Calculated properties

Task: estimate the LDA on r2SCAN+rVV10 geometries result for a free-standing (-111) film of 6 cation layers cut from monoclinic (P21/c) Hf0.5Zr0.5O2 (Hf and Zr in alternate planes, bare, doped with 1 La for Hf and 1 F for O per 44 Å² cell, dopants in the outermost cation layer) (remark: the same calculation in r2SCAN+rVV10 missed its lab check).
Answer: segregation energy from the film's middle (negative if favorable) -2.370 eV per La

Task: estimate the PBEsol on r2SCAN+rVV10 geometries result for a free-standing (-111) film of 6 cation layers cut from monoclinic (P21/c) ZrO2 (2×1 cell, bare, doped with 2 La for Zr and 1 O vacancy per 89 Å² cell, dopants in the second cation layer) (remark: the same calculation in r2SCAN+rVV10 missed its lab check).
Answer: segregation energy from the film's middle (negative if favorable) -0.213 eV per La